Task: estimate the HSE result for the (110) surface plane of RuZn4 (space group I4/m, #87) (17.7 Å film) (remark: doubtful: it includes the strain energy of another functional's geometry).
Answer: surface energy per unit area 0.95 J/m2

Q: What does r²SCAN give for the (11-20) surface plane of Mo2CSi (space group P-6m2, #187) (8.9 Å film)?
A: The surface energy per unit area is 2.49 J/m2.

Task: estimate the rMS-RPBEl result for the (10-10) surface plane of HfZr2 (space group P6/mmm, #191) (12.9 Å film) (remark: doubtful: it includes the strain energy of another functional's geometry).
Answer: surface energy per unit area 2.00 J/m2

Q: What does SOGGA give for the (0001) surface plane of Pd3Ag (space group P6_3/mmc, #194) (6.9 Å film)?
A: The surface energy per unit area is 1.56 J/m2.